Simulation summary

Calculations on the transition state in the aqueous cleavage of the Si-H bond of Si(SiH3)3-H (a cluster model of silicon) by water (no further explicit waters, etchant at 1 mol/L, direct path with no adduct; at this point: Si-O forms, Si-H breaks and H transfer) with ωB97M-V/SMD//B3LYP-D4 yield a Si-H Wiberg bond order (bond to the leaving group) of 0.34, an intrinsic atomic orbital charge on the central Si of 0.34 e, an intrinsic atomic orbital charge on the leaving H of -0.34 e and a Si-O Wiberg bond order (forming bond) of 0.46. Calculations on the first transition state in the aqueous oxidation of the Si-H bond of SiH2(OH)-H by HO2⁻ (3 further explicit waters, etchant at 1 mol/L, multistep oxidation; at this point: Si-O forms) with ωB97M-V/SMD//B3LYP-D4 yield a Si-H Wiberg bond order (bond to the leaving group) of 0.88, an intrinsic atomic orbital charge on the central Si of 1.02 e, an intrinsic atomic orbital charge on the leaving H of -0.21 e and a Si-O Wiberg bond order (forming bond) of 0.15.